First-principles data

a free-standing (010) film of 6 cation layers cut from polar orthorhombic (Pca21) HfO2, polar axis c, 2×1 cell, bare / r2SCAN+rVV10 (remark: not checked against measurements) / surface energy (mean of both faces) 2.19 J/m² / energy relative to the bulk monoclinic (P21/c) phase 643.4 meV per cation / energy of the crystal that it was cut from relative to the bulk monoclinic (P21/c) phase 44.8 meV per cation / magnitude of the difference between its faces' vacuum levels 0.03 eV
isolated slab with 8 metal-atom layers built from bulk P21/c Hf0.5Zr0.5O2 in the (011) orientation, ordering: alternating Hf/Zr planes, surface substitution: O → 2 F, substitutions per face per cell: 2, cell area: 38 Å² / one-shot HSE06 on r2SCAN+rVV10 orbitals and geometries (remark: not checked against measurements) / surface energy (mean of both faces, relative to the crystal and free HF and H2O at 0 K) -0.51 J/m² / energy relative to the bulk monoclinic (P21/c) phase and free HF and H2O at 0 K -150.5 meV per cation / energy change from the bare film (per O replaced by 2 F, taking up HF and giving off H2O, negative if favorable) -2.417 eV / change in ionisation energy from the bare film (from the bulk band edge, mean of both faces) 3.34 eV
isolated slab with 8 metal-atom layers built from bulk P21/c ZrO2 in the (-101) orientation, bare 1×2 slab / PBEsol on r2SCAN+rVV10 geometries (remark: not checked against measurements) / surface energy (mean of both faces) 1.34 J/m² / energy relative to the bulk monoclinic (P21/c) phase 370.3 meV per cation / magnitude of the difference between its faces' vacuum levels 0.00 eV